{"formula": "Al1 Cl6 Fr2 Rb1", "sg": "Fm-3m", "xc": "r2SCAN+rVV10", "E_f [eV/atom]": -2.18}
{"formula": "Gd2 N3 Y1", "sg": "P-3m1", "xc": "r²SCAN", "computed energy band gap [eV]": 0.00}
{"formula": "Ni3CdN", "sg": "Pm-3m", "xc": "r²SCAN", "density of states at the Fermi level [per eV per atom]": 0.50}
{"formula": "Al2 Ba3 Zn9", "sg": "Immm", "xc": "r²SCAN", "barium 5p occupation number per atom": 6.0, "mean energy of the filled barium 5p states measured from the Fermi level [eV]": -13.81, "zinc 3d occupation number per atom": 10, "mean energy of the filled zinc 3d states measured from the Fermi level [eV]": -7.56, "aluminum 3p occupation number per atom": 3.3, "mean energy of the filled aluminum 3p states measured from the Fermi level [eV]": -3.16}
{"formula": "La1 Ni2 Si2", "sg": "P4/nmm", "xc": "r²SCAN", "perceptual lightness L*": 72, "CIE a*": -1, "b* value": 3, "CIE 1976 a,b chroma": 4}
{"formula": "In1 Mg1 Ni1 Ru1", "sg": "F-43m", "xc": "r²SCAN", "R at λ = 450 nm [%]": 48, "R at λ = 550 nm [%]": 53, "R at λ = 633 nm [%]": 57, "R at λ = 650 nm [%]": 57}
{"formula": "omega-Zr", "xc": "r²SCAN", "bare intraband plasma frequency ħω_p [eV]": 3.95, "lowest plasmon energy [eV]": 9.12, "solar absorptance at zero transmittance [%]": 40, "daylight transmittance of a 10 nm film [%]": 17, "spectral extent of optical hyperbolicity [eV]": 0.00, "interband ε_2 averaged over 800–2500 nm": 41}
{"formula": "Au2 Cl8 Hg1", "sg": "C2/c", "xc": "r2SCAN+rVV10", "NN Au–Cl separation [Å]": 2.28, "NN Hg–Cl separation [Å]": 2.67}
{"formula": "Fe1 Na1 O3 Rb2", "sg": "Cmme", "xc": "r2SCAN+U", "avg. Bader vol. (Rb) [Å³]": 24.4, "avg. Bader vol. (Na) [Å³]": 9.3, "avg. Bader vol. (Fe) [Å³]": 9.7, "avg. Bader vol. (O) [Å³]": 17.9}
{"formula": "Pd1 Ti2 Zn3", "sg": "Cmmm", "xc": "r²SCAN", "atomic volume [Å3/atom]": 14.9}
{"formula": "Pd1 Rh1 V2", "sg": "P4/mmm", "xc": "r²SCAN", "(ρλ)_max (worst transport axis) [×10⁻¹⁶ Ω m²]": 9.86}
{"formula": "Ag4 As2 Ca1", "sg": "R-3m", "xc": "r²SCAN", "silver 4d occupation number per atom": 9.9, "mean energy of the filled silver 4d states measured from the Fermi level [eV]": -5.08, "arsenic 4s occupation number per atom": 1.8, "mean energy of the filled arsenic 4s states measured from the Fermi level [eV]": -11.26, "arsenic 4p occupation number per atom": 4.4, "mean energy of the filled arsenic 4p states measured from the Fermi level [eV]": -3.10}
{"formula": "B2 Cr1 Fe1", "sg": "Amm2", "xc": "r²SCAN", "Cr magnetic moment [μ_B]": 0.89, "Fe magnetic moment [μ_B]": 2.00}
{"formula": "HfZrCo2Zn", "sg": "Imm2", "xc": "r²SCAN", "maximum integrated spin magnetization within an atomic sphere [μ_B]": 0.88}
{"formula": "C20H18O", "sg": "P-1", "xc": "r2SCAN+rVV10", "carbon 2p occupation number per atom": 2.8, "occupied C 2p band centre relative to the VBM [eV]": -4.91, "hydrogen 1s occupation number per atom": 0.7, "occupied H 1s band centre relative to the VBM [eV]": -5.58, "oxygen 2p occupation number per atom": 4.6, "occupied O 2p band centre relative to the VBM [eV]": -3.96}
{"formula": "Ca1 In1 P1", "sg": "P3m1", "xc": "r2SCAN+rVV10", "computed E_g^dir [eV]": 1.49}